monoclinic ZrO2, N_{O}-Si_{Zr}, charge -1, at a 4-fold site of O, C1 symmetry, local vibrational mode: the highest of 3, mainly a stretch of O-Si by r2SCAN (remark: its lab check passed, but had no case like this) → Δω_harm (²⁸Si→³⁰Si at defect Si) -7.9 cm-1
4H-SiC (space group P63mc), Mg on Si's site next to P on Si's site, 4H polytype, charge -1, C1 symmetry, local vibrational mode: the 2nd highest of 2, mostly of atoms other than the defect's P, in a phonon gap by r2SCAN (remark: its lab check passed, but had no case like this) → ¹²C→¹³C isotope shift of the harmonic frequency for one C atom 1.74 Å from the defect's P -16.1 cm-1